DFT results

GGA-PBEsol run on InMnTa2 (P4/mmm) finished: volume = 17 A^3/atom
r²SCAN run on Sr3Ru2O7 (I4/mmm) finished: length of lattice vector a = 3.939 Å, unit-cell edge length c = 20.30 Å, calculated density = 6.084 g/cm³, average nearest-neighbor distance ⟨dNN⟩ = 2.121 Å, minimum first-shell distance around Sr = 2.443 Å, maximum distance from Sr to its first-shell neighbors = 2.796 Å; vs experiment: a = 3.88, c = 20.68 Å
r²SCAN run on Al5PAs3Sb (C2), C2-ordered, unlike-pair fraction 50% finished: volume = 24 A^3/atom
MACE-MPA-0 (machine-learned potential) run on Mn2Au3 (I4/mmm), +2% biaxial strain in the (001) plane finished: volume = 17 A^3/atom
MS0 run on Ga3B2As5 (Imm2) finished: hole effective mass mh* harmonically averaged over directions = 0.174 mₑ
HSE run on Zn2HgMgTeSe3 (Cm), biaxially strained by -1.5% in the (001) plane finished: effective mass of electrons = 0.13 mₑ
vdW-DF-cx run on Heusler GaRu2V finished: density of states within about 0.4 eV of the Fermi energy = 0.316 states/eV per atom
PET-OMat-S (machine-learned potential) run on W2Mo2CrN5 (P3m1) finished: ΔEf = -0.4 eV/atom
PET-MAD-S 1.6 (machine-learned potential) run on PdRh2La2Ge3 (Amm2) finished: ΔEf = -1.0 eV/atom
r²SCAN run on Pd12Mn3Sc (P4/mmm) (remark: doubtful: it includes the strain energy of another functional's geometry) finished: ΔEf = -0.5 eV/atom
rev-vdW-DF2 run on W7Nb (P4/mmm) finished: calculated energy gap = 0.0 eV
HSE run on ZnCo3Mn5Ta3 (P3m1) finished: density of states within about 0.4 eV of the Fermi energy = 0.434 states/eV per atom, spin polarization around the Fermi energy = -1.18 %, maximum local spin moment = 3.062 Bohr magnetons
HSE06+D3(BJ) run on SnNbS4 (P2/m) finished: calculated energy gap = 0.0 eV
DFT-LDA run on GaAl5P5As (Pmm2) (remark: doubtful: it includes the strain energy of another functional's geometry) finished: ΔEf = -0.6 eV/atom
r²SCAN run on Ba2IrAu (R3m), +1.2% biaxial strain in the (0001) plane finished: length of lattice vector a = 4.652 Å, unit-cell edge length c = 25.30 Å, calculated density = 6.977 g/cm³, average nearest-neighbor distance ⟨dNN⟩ = 3.018 Å, minimum first-shell distance around Au = 2.686 Å, maximum distance from Au to its first-shell neighbors = 2.686 Å
PET-OMat-S (machine-learned potential) run on Zn2Ru2LaC (P4/mmm) (remark: without LO-TO splitting) finished: top zone-centre optical mode = 427 cm^-1
PET-OMat-S (machine-learned potential) run on Sn4Ag3MgBa2 (P-4m2) (remark: without LO-TO splitting) finished: top zone-centre optical mode = 211 cm^-1
SevenNet-0 (machine-learned potential) run on MoCs2I6 (P-3m1) finished: incompressibility = 7 GPa
MS2 run on In2CuAgTe4 (I-42m) (remark: doubtful: it includes the strain energy of another functional's geometry) finished: ΔEf = -0.2 eV/atom
DFT-LDA run on Cu8NiCoPt4 (P2/m) finished: total magnetic moment per atom = 0.1 Bohr magnetons per atom
r²SCAN run on Ag2ScO4 (I41/a), biaxially strained by +2% in the (001) plane finished: length of lattice vector a = 5.859 Å, unit-cell edge length c = 9.652 Å, calculated density = 6.509 g/cm³, average nearest-neighbor distance ⟨dNN⟩ = 2.110 Å, minimum first-shell distance around O = 2.085 Å, maximum distance from O to its first-shell neighbors = 2.316 Å
TM run on GaMo4Te4Se4 (F-43m), under biaxial strain of +1.5% in the (001) plane, other dimensions fixed (remark: doubtful: the smearing may have much effect on the result) finished: spin polarization around the Fermi energy = -13.39 %, maximum local spin moment = 0.204 Bohr magnetons
GGA-PBEsol run on RhZnTe (F-43m), biaxially strained by -2.4% in the (110) plane finished: volume = 19 A^3/atom
TASK run on Te2O2SeS (Pm), +2% biaxial strain in the (001) plane finished: optical absorption threshold at 10 per micron = 3.136 eV, reflectance at 589 nm = 24.79 %, 589 nm refractive index = 2.983, k at 589 nm = 0.005, 193 nm refractive index = 1.343, k at 193 nm = 1.857